Calculated properties

Within r2SCAN+rVV10, Ti$_3$SiC$_2$ in No. 194 is found to have a W$_{ad}$ on Ru(0001) (r²SCAN+rVV10) of 5.53 J/m2 and a wetting ratio with the ruthenium (0001) surface calculated using r2SCAN with the rVV10 van der Waals correction of 0.858.